First-principles data

monoclinic ZrO₂ (space group P2₁/c), Y_Zr-Y_Zr complex, -1 charge state, S = 1/2, symmetry close to C1 | hybrid DFT (HSE06) (remark: this charge is never the stable one) | sum of O atomic spin populations 1.03 electrons | sum of Y atomic spin populations -0.01 electrons | sum of Zr atomic spin populations -0.02 electrons
amorphous multicomponent oxide with In, Ga and Zn cations in a mole ratio of 3:1:1, O atom (bonded to 3 In at 2.05 to 2.09 Å), pristine, quenched model 6 | LAK on r2SCAN geometries (remark: such values missed their lab check; a learned potential made the glass) | ¹⁷O C_Q 3.50 MHz
Sc-doped antipolar orthorhombic Pbca Hf₀.₅Zr₀.₅O₂ with 12.5% Sc on the cation sites and 3.12% charge-compensating O vacancies on the O sites, εxx = εyy = 0% referred to the polar phase's (001) plane, this phase's own lowest-energy orientation, one SQS realization, Hf₁₄Zr₁₄Sc₄O₆₂ | r2SCAN+rVV10 | mean Bader charge on Sc atoms 2.12 e | mean Bader charge on Hf atoms 2.72 e | mean Bader charge on Zr atoms 2.68 e | mean Bader charge on O atoms -1.36 e
α-cristobalite SiO₂(101) with a single-silanol density of 4.9 nm⁻², band of the torsion of OH bonded to Hf (mixed with the bend of OH bonded to Hf and Si; one mode per cell) at the reacting site after the step O-HfCl2(OH)* + H2O → O-HfCl(OH)2* + HCl (earlier: HfCl4 binds at O-H and loses Cl as HCl, then H2O replaces the grafted group's Cl with OH, releasing HCl), cell area 1.6 nm² | DFT (PBEsol) (remark: not checked against measurements; the product may have lower forms; less sure, as it couples to atoms that were held) | integrated IR absorption intensity per cell, polarised along the surface normal 40 km/mol
outward diffusion of N at the Si-terminated C54-TiSi2(111) surface, axes a < b < c, 1.5 N atoms/nm², from its most stable site 2.15 to 4.3 Å deep to that up to 2.15 Å deep | r2SCAN+rVV10 on rescaled rev-vdW-DF2 geometries (remark: not checked against measurements; the clean surface is partly reconstructed; not the effective barrier, as the route passes a lower minimum that would trap the atom) | ETS − EIS without zero-point energy 0.57 eV
InAlP2 (space group P-4m2), Fe on Al's site | DFT (r2SCAN) | iron Bader net charge at a total defect charge of 0 0.96 e | iron Bader net charge at a total defect charge of -1 0.82 e | iron Bader net charge at a total defect charge of -2 0.59 e
NbSi₂ (space group P6₂22), Bᵢ, lowest-energy site, B coordinated by 4 Si and 4 Nb | DFT (r2SCAN) | partial charge on boron from Bader analysis -2.14 e | volume of the B atom's Bader basin 12.9 Å3
diamond-cubic Ge, Niᵢ, charge state q = 0 | HSE06 (partly with r2SCAN force constants) + T-matrix (remark: not checked against measurements; rough, as an atom is too loosely held to be harmonic) | lowest resonant phonon-scattering frequency, sharp or broad, from the scattering phase shifts 1.6 THz
hexagonal La₂O₃, Zr_La-Va_O complex, charge -2, spin 3/2, on the O site with 4 La at a mean 2.39 Å, about C3v symmetry, nucleus: Zr with 3 O at 2.06 Å, part of the defect, 3.42 Å from the atom with the most spin | PBEsol on HSE06 geometries (remark: hardly checked against measurements for such a metal; the isotropic part is numerically unsure by about 3 MHz; the isotropic part lacks core polarization) | isotropic hyperfine parameter a for zirconium-91 34.3 MHz
amorphous ternary oxide containing indium and gallium in a mole ratio of 1 to 1, Ga atom (bonded to 4 O at 1.79 to 1.86 Å), pristine, quenched model 7 | LAK on r2SCAN geometries (remark: such values missed their lab check; a learned potential made the glass) | nuclear quadrupole coupling constant C_Q of ⁷¹Ga 18.7 MHz
Si₄O₅N₂ (amorphous), reaction Si-N + HBr → Si-Br + H-N of one molecule with one Si-N bond, single site selected for a low product, r(Si–N) = 1.75 Å, 2 O + 2 N on the attacked Si, 3 Si on the leaving N, angles to the bond 88°/137° | r2SCAN+rVV10 (remark: barely checked against measurements; a learned potential made the glass; probably about 0.2 eV too low, to judge by coupled cluster on molecules) | energy of the activated complex relative to the free gas and the bare glass 0.57 eV | activation energy Ea from the lowest-energy pre-reaction state at the bond 0.85 eV
aqueous oxidation of the Si-P bond of SiH2(OH)-PH2 (a cluster model of phosphorus-doped silicon) by ClO⁻, extra explicit H2O: 3, etchant: 1 mol/L, reaction type: multistep oxidation | ωB97M-V/SMD//B3LYP-D4 (remark: this method missed its lab check; the change with temperature is unreliable; only the oxidant's O transfer was searched, and its Cl transfer may be much faster) | activation free energy at 80 °C (largest rise from the reactants or any earlier minimum) 58.0 kJ/mol | log10 of the Eyring rate constant per bond (s⁻¹) at 80 °C and 1 M etchant 4.3
elementary step MoOCl₄* → MoOCl₃* + Cl* on Al-covered Mo(110) with 14.3 preadsorbed Al atoms per nm², surface cell area 1.12 nm² | r2SCAN+rVV10//rev-vdW-DF2 (remark: the same calculation in rev-vdW-DF2 missed its lab check on clean surfaces' barriers; it may split as it lands) | forward barrier Ea,fwd, referenced to the adsorbed reactant 0.40 eV
reaction of aqueous F⁻ with the B(NH₂)₂–NHB(NH₂)₂ cluster (BN model) breaking the B–N bond, 3 extra explicit H2O, [etchant] = 1 M, associative pathway | ωB97M-V/SMD//B3LYP-D4 (remark: this method missed its lab check) | electronic energy of the exit-channel complex relative to the separated-reactant asymptote -28.4 kJ/mol
H₃PO₄-induced splitting of Al(OH)₂(H₂O)-PH₂ (AlP model cluster) at its Al–P bond under aqueous conditions, microsolvated by 3 extra waters, 1 mol/L etchant, metal binds the entering ligand first | B3LYP-D4/C-PCM (remark: this method missed its lab check; the metal has fewer neighbors than in many solids, so may react far more easily than its film; the metal may hold too few waters; ωB97M-V's barriers on metals are below measured ones) | Gibbs energy change at 25 °C on going from the structure at the foot of the ωB97M-V barrier to the one at its top 33.9 kJ/mol
TiSi₂O₆ (amorphous), one Kr atom, static structure, most stable location in one simulation box, center-to-nearest-atom distance in undisturbed glass: 3.07 Å, shortest contact: Kr···O 3.17 Å | r2SCAN+rVV10 (remark: a learned potential made the glass) | Bader atomic charge Q(Kr) 0.01 e | largest single-atom displacement of the glass network 0.10 Å | deformation energy of the glass 0.01 eV
R3m InGaZnO₄ with 11.1% of the In atoms replaced by As (1.4×10²¹ cm⁻³), Ga/Zn layer-ordered crystal, periodic neutral dopants on Cs sites, pristine r2SCAN cell, no SOC | HSE06 on r2SCAN geometries (remark: not checked against measurements; another form is close in energy, and other methods may prefer it) | host-core-aligned shift of the valence band maximum (VBM) with doping 0.009 eV | Bloch spectral weight of the VB edge 96 % | VBM weight on As 0.0 %
IrCp adsorbed on Ir(111) precovered with 3.9 N per nm², surface cell area 1.03 nm² | rev-vdW-DF2 (remark: this method missed its lab check on clean surfaces) | energy of formation from Ir(s), CH₄(g) and H₂(g) 5.04 eV | change in adsorbate binding energy from the clean surface (positive = weakened, negative = strengthened) 0.12 eV
a-SiO₂/a-InGaZnO₄ stack, In atom (bonded to 3 O at 2.00 to 2.27 Å and 1 N at 2.09 Å; bonded to the added N; 0.1 Å into the amorphous SiO2 from the interface) at an O vacancy with added N (charge -1; 1.3 Å into the amorphous InGaZnO4 from the interface) in a stack | hybrid DFT (HSE06) (remark: one small model of the interface) | IAO atomic charge of indium in the electronic ground state 1.20 e
InGaZnO4 (space group P2/m), Mg on Zn's site next to a vacancy of Zn, with its cations ordered, net spin 1 μB at charge -1 and 0 μB at charge -2 | HISS (remark: one charge is never the lowest (negative U); such values missed their lab check) | E(q = -1, Req of q = -2) − E(q = -1, Req of q = -1) 1.37 eV | S (q = -1, from the q = -2 geometry) 50 | effective phonon energy at charge -1, -1/-2 configuration coordinate 24 meV | E(q = -2, Req of q = -1) − E(q = -2, Req of q = -2) 1.62 eV | S (q = -2, from the q = -1 geometry) 45 | effective phonon energy at charge -2, -1/-2 configuration coordinate 33 meV
Si (Fd-3m) with Be on 0.781% of the Si sites (3.9×10²⁰ cm⁻³), periodic array of neutral dopants, at the undoped r2SCAN lattice, no spin-orbit coupling | LAK on r2SCAN geometries (remark: the same calculation in HSE06 missed its lab check; the mass is rough, as the band is strongly mixed) | optical effective mass of the valence-band holes 0.422 m₀ | bare plasma energy 1.59 eV
aqueous cleavage of the Si-Si bond of SiH(OSiH3)(SiH3)-SiH3 (a cluster model of silicon's native oxide) by water (helped by NH3), 3 extra explicit H2O, [etchant] = 1 M, associative pathway | PBE0-D3(BJ)/SMD//B3LYP-D4 (remark: this method missed its lab check; the change with temperature is unreliable) | log10 of the Eyring rate constant per bond (s⁻¹) at 80 °C and 1 M etchant 3.3
CdTe (F-43m) with I replacing 1.56% of the Te atoms (2.3×10²⁰ cm⁻³), ordered neutral dopants, r2SCAN+rVV10 lattice parameters of the pristine host, spin-orbit coupling neglected | DFT (r2SCAN) (remark: the same calculation in HSE06 missed its lab check) | ΔEBM (pristine host, rigid-band model, equal electron density) 0.850 eV | optical effective mass of the undoped host in the rigid-band approximation at the same electron concentration 0.275 m₀ | unscreened plasma frequency ħω_p (rigid-band model of the undoped host, same electron density) 1.06 eV
hydroxylated HfO₂ (monoclinic) (1̄11), 2.3 terminal + 2.3 bridging OH/nm^2, reaction O-H* + Ru(EtCp)(dmpd) → O-Ru(EtCp)* + Hdmpd (first ligand exchange; dmpd = 2,4-dimethylpentadienyl), 1.31 nm² surface cell | HSE06-D3(BJ)//r2SCAN+rVV10 (remark: r2SCAN+rVV10 missed its lab check on barriers; the path ends above the lowest product, and the step's own rise may be far lower; the saddle may be that of another motion) | effective energy barrier including the desorption step (largest climb from any state to any later state) 2.43 eV
alpha-quartz GeO₂, Al_Ge-Si_Ge complex, charge -1, C1 symmetry, local vibrational mode: the 2nd highest of 11, mostly of atoms other than the defect's Si and Al | RPBE at r2SCAN's lattice (remark: its lab check passed, but had no case like this; may lie within the host's longitudinal optical band) | ω_harm 957 cm⁻¹
diamond cubic Si (space group Fd3̄m), Bi_Si-C_Si complex, global-minimum configuration found for each charge state | hybrid DFT (HSE06) (remark: a charge isn't stable at this strain) | ΔEf at +2% biaxial strain in the (001) plane, lowest-energy defect orientation, q = -1, EF = E_VBM -108 meV
excess Co atom dissolved in OSG (SiCOH) with 1 methyl : 3 Si, q = +1, cell-to-cell mean | DD-PBE0 on r2SCAN geometries (remark: not checked against measurements; the glass is a bond-switching model) | migration barrier over 10 Å from the lowest-energy site 0.70 eV
(V_O + H) complex near the interface of a HfO₂/SiO₂ stack on a Si(001) substrate (model 2), 0.8 Å inside the amorphous SiO₂ layer from interface 1, the top (001) Si face | hybrid DFT (HSE06) (remark: one site in one model; a metastable level; the passivant doesn't stay bonded at the defect; includes a wider rearrangement of the stack; its depth differs with its charge; this method missed its lab check) | defect level (0/-1) above EV of silicon 0.32 eV
aqueous complexation reaction Fe(CH₂N₅)(H₂O)₅⁺ + CH₂N₅⁻ = Fe(CH₂N₅)₂(H₂O)₄⁰ + H₂O, ligand, in any protonation state: 5-aminotetrazolate | PBE0-D3(BJ)/SMD//B3LYP-D4 with 12 explicit outer waters (remark: the same calculation in ωB97M-V/SMD missed its lab check; the method's mean absolute error on like measurements is 3.3 log units) | log K for binding at 25 °C -0.8
free-standing (110)-cut membrane of rutile-structured TiO₂ (P42/mnm) comprising 6 cationic layers, dopants in the surface cation layer: 1 Hf for Ti in a bare 2×1 cell of 38 Å² | r2SCAN+rVV10 (remark: not checked against measurements) | solution energy (taking up monoclinic HfO2 and giving off rutile TiO2) 0.698 eV per Hf | Δ(E_vac,near − E_vac,far) on doping (faces near to and far from the dopants) 0.22 eV
4H-SiC (space group P6₃mc), Si_C-Ti_Si complex, 4H polytype, charge +1, spin 1/2, on the quasi-cubic site of C and the quasi-cubic site of Si, about C3v symmetry, nucleus: Si with 4 C at 1.89 to 1.90 Å, 3.36 Å from the atom with the most spin | r2SCAN on HSE06 geometries | local spin population from Voronoi analysis 0.001 electrons
ZrO₂ in the antipolar Pbca structure with a cation-site Sn doping level of 6.25%, εxx = εyy = 0% referred to the polar phase's (111) plane, this phase's own lowest-energy orientation, one SQS realization, Zr₃₀Sn₂O₆₄ | DFT (PBEsol) (remark: not checked against measurements) | total energy relative to the ferroelectric orthorhombic (Pca2_1) film -9.0 meV per formula unit